- a shorted capacitor of polar (Pca21) Hf0.5Zr0.5O2 (001) on Ti-ended TiN(111) and under Ta(110), 8 cation planes thick, ordered alloy, rock-salt TiN and bcc Ta strained to fit the film, abrupt single-domain model, polarization counted from cubic fluorite, polarized toward the top interface, at the interface that the polarization points toward: r2SCAN+rVV10 (remark: not checked against measurements) number of contacts per unit area between film Hf and electrode Ta atoms 18.9 per nm², shortest Hf(film)–Ta(electrode) distance 2.96 Å, mean interfacial bond length between film Hf and electrode Ta 3.51 Å